Within r²SCAN+rVV10, SrSb2 [P2_1/m] is found to have a mean formation energy of a set of vacancies of 0.49 eV.
CaFe2Si2 [I4/mmm] was studied in r2SCAN meta-GGA, where its mean formation energy of a set of vacancies equals 2.10 eV.
Within r2SCAN meta-GGA, Nb5Si3 [P6_3/mcm] is found to have a mean formation energy of a set of vacancies of 2.32 eV.
Within r2SCAN meta-GGA, Mn3Sn2Ge [P6/mmm] is found to have a mean formation energy of a set of vacancies of 1.55 eV.
Ni3PtSb8 [P2/m] was studied in r2SCAN meta-GGA, where its mean formation energy of a set of vacancies equals 1.68 eV.
Sc3Sn [P6_3/mmc] was studied in r2SCAN meta-GGA, where its mean formation energy of a set of vacancies equals 1.49 eV.
Within r2SCAN meta-GGA, MnFe8 [R-3] is found to have a mean formation energy of a set of vacancies of 1.70 eV.
Ca2Au3Sb [Pmm2] was studied in r2SCAN meta-GGA, where its mean formation energy of a set of vacancies equals 0.79 eV.
Ca2AgSi2 [C2/m] was studied in r2SCAN meta-GGA, where its mean formation energy of a set of vacancies equals 1.52 eV.
Li6Ni7 [R-3m] was studied in r2SCAN meta-GGA, where its mean formation energy of a set of vacancies equals 1.12 eV.
Within r2SCAN meta-GGA, Ir3Ge7 [Im-3m] is found to have a mean formation energy of a set of vacancies of 0.93 eV.
PtCuAl4 [P4/mmm] was studied in r2SCAN meta-GGA, where its mean formation energy of a set of vacancies equals 1.96 eV.